Crystal & System & Theory & Remark & Energy relative to the polar form [meV per 5-atom cell] & Magnitude of the electrostatic potential step across it [V] & Thickness between its outer atomic planes [Å] \\
\hline
2D Ga2Se3 monolayer of the α-In2Se3 structure type & lowest form kept from a search in a 1×1 cell, on the polar form's lattice, space group C2 & r2SCAN+rVV10 & not checked against measurements; only roughly relaxed, and may have returned to the polar or another known form & 35.00 & 0.00 & 6.44 \\